monoclinic Al$_{4}$Ti$_{2}$Zr$_{3}$ (space group C2/m); r²SCAN; elastic constant C$_{46}$: 7.5 GPa
monoclinic V$_{3}$KO$_{7}$ (space group C2/m); HSE06; calculated minimum vertical gap between the valence and conduction bands: 2.30 eV
Li3BS3 (space group Pnma); r²SCAN; principal EFG component V$_{zz}$ at the B site: 2.72 ×10²¹ V/m²; η of the EFG at B: 0.01; size of the B NMR quadrupolar coupling C$_{Q}$: 2.67 MHz; highest ν$_{NQR}$(B): 1.34 MHz
trigonal MoNpCrO$_{6}$ (space group P$\bar{3}$1c); HSE06; maximum magnitude of the atomic-sphere moment μ(Cr): 2.44 μ_B; maximum magnitude of the atomic-sphere moment μ(Mo): 1.68 μ_B; maximum magnitude of the atomic-sphere moment μ(Np): 1.45 μ_B
GaBi (space group C2/m); r2SCAN+rVV10; abs. cross section per particle volume (small sphere in water, 400–700 nm): 7.5 μm²/μm³; abs. cross section per particle volume (small sphere in water, 700–1350 nm): 1.6 μm²/μm³
tetragonal IrRu$_{4}$Sc$_{5}$ (space group P4/mmm); r²SCAN; average volume per atom: 16 A^3/atom
rubidium actinium protactinium sulfide (RbAc₂PaS₆) (space group R3, rhombohedral); r2SCAN+rVV10 shifted to the HSE06 gap; n$_{o}$(589 nm): 2.30; refractive index for 589 nm light polarised parallel to the c-axis: 2.28
cubic PuTlO$_{3}$ (space group Fd$\bar{3}$m); r2SCAN+U; μ_0M_s: 0.39 T
cubic In$_{2}$Mg$_{6}$N (space group Fm$\bar{3}$m); r²SCAN; In 5s partial density of states at the Fermi level per eV per In atom: 0.064; In 5p partial density of states at the Fermi level per eV per In atom: 0.97; N 2p partial density of states at the Fermi level per eV per N atom: 0.19
monoclinic HgCuSrF$_{6}$ (space group C2); HSE06; calculated minimum vertical gap between the valence and conduction bands: 4.26 eV; calculated E$_{gap}$ with SO coupling: 4.24 eV
orthorhombic BiSnAu$_{6}$ (space group Pmm2); r²SCAN; Fermi-level density of states g(E$_{F}$) in the presence of SOC: 0.32 per eV per atom
UAl3C3 (space group P63/mmc); r²SCAN; D(E$_{F}$): 0.18 per eV per atom
AgFeP2O7 (space group P21/c); r2SCAN+U; magnetic moment per atom: 0.0 μB/atom
SrYAlS4 (space group P21/m); r²SCAN; b-axis hole mass m$_{h}$,b: 0.35 m_0; hole effective mass at 20° from the c* axis: 3.6 m_0; hole mass 20° off the a-axis: 5.5 m_0
tetragonal Al$_{4}$Pd$_{3}$NiLa$_{2}$ (space group P$\bar{4}$m2); r²SCAN; interband part of Im ε(ω) at a photon energy of 3 eV: 6.7; interband part of Im ε(ω) at a photon energy of 5 eV: 5.7
hexagonal Y$_{5}$Sb$_{3}$ (space group P6$_{3}$/mcm); r2SCAN+rVV10; D(E$_{F}$): 0.61 per eV per atom